Calculated properties

PBEsol gives neutral V_Br (site 1 of 6) in RbAg₃Br₆ (rubidium silver bromide) in P1 (30-atom cell, from the pure elements) an energy of formation of 1.13 eV.
r2SCAN gives a neutral Si vacancy (site 5 of 9) in Sn2GeSi9 in Pmm2 (48-atom cell, from the pure elements) an energy of formation of 3.25 eV.
MACE-MPA-0 (machine-learned potential) gives neutral Sn_Bi in intermetallic La₆SnBi in P4/mmm (32-atom cell, from the pure elements) an energy of formation of 0.10 eV.
HSE06 predicts that a neutral Ru-on-Ti antisite in K2TiRuO6 in Fm-3m (40-atom cell, from the pure elements) (remark: doubtful: it includes the strain energy of another functional's geometry) has an energy of formation of 6.53 eV.
optB88-vdW gives neutral V_S (site 2 of 3) in Cd₂Zn₄S₃Se₃ in Pm (24-atom cell, from the pure elements) (remark: doubtful: it includes the strain energy of another functional's geometry) an energy of formation of 3.07 eV.
PBEsol gives neutral Cᵢ in Ta₆AlGe (tantalum aluminum germanide) in Pm3̄ (32-atom cell, from the pure elements) an energy of formation of 0.96 eV.
MACE-MPA-0 (machine-learned potential) predicts that neutral Hᵢ in intermetallic Mg₁₄CrGa in P6̄m2 (32-atom cell, from the pure elements) has an energy of formation of -0.15 eV.
MS-PBEl predicts that neutral Zn_Al in intermetallic Zn₄Al₃ in P6₃/m (28-atom cell, Al-rich) (remark: doubtful: it includes the strain energy of another functional's geometry) has an energy of formation of -0.15 eV.